Calculated properties

formula & space group & system & theory & remark & result \\
\hline
AgCu2 & P-3m1 & Au substituting for Ag, 1 in 9 & DFT (PBEsol) & - & electronic density of states near the Fermi level (within about 0.4 eV) 0.293 states/eV per atom \\
monoclinic CuZnGaS3 & Cm, #8 & - & hybrid DFT (HSE06) & - & arithmetic mean of the Voigt and Reuss shear moduli 35.35 GPa; Hill Young's modulus E_H 91.81 GPa; Poisson's ratio ν_H in the Hill approximation 0.299; aggregate compressional wave velocity V_P 5.402 km s⁻¹; S-wave velocity of the polycrystalline material 2.894 km s⁻¹; Debye temperature derived from elastic moduli 358.5 K \\
cubic TiCu2Al & Fm-3m, #225 & platinum substituting for aluminum, 1 in 8 & hybrid DFT (HSE06) & - & electronic density of states near the Fermi level (within about 0.4 eV) 0.288 states/eV per atom \\
monoclinic CdBiS2Cl & C2/m, #12 & (110) facet, 11.3 Å film & DFT (PBEsol) & - & calculated smallest direct gap 2.018 eV \\
Ga2AlAsTe3 & Cm & (010) surface, 8.2 Å film & MS0 & - & electron affinity (EA) 4.10 eV \\
trigonal MgLaPd2Ge2 & P-3m1, #164 & (10-10) facet, 3.7 Å film & SevenNet-l3i5 (machine-learned potential) & - & surface energy 1.14 J/m2 \\
Sn2TeSe6 & - & neutral tin-on-selenium antisite defect (next to 1 Sn and 2 Te) in a sheet, 27-atom cell & hybrid DFT (HSE06) & doubtful & ionisation energy 5.98 eV \\
rhombohedral RbEuS2 & R-3m, #166 & phosphorus substituting for sulfur, 1 in 14 & MACE-MPA-0 (machine-learned potential) & - & substitutional energy 2.59 eV \\